First-principles data

r2SCAN run on P at the Σ13 (320)[001] symmetric tilt grain boundary in fcc Cu, substituting for Cu, 1.45 solute atoms per nm² finished: shortest P-Cu distance = 2.23 Å, Bader charge of the P solute = -0.59 e, expansion normal to the boundary, relative to the clean one = -0.02 Å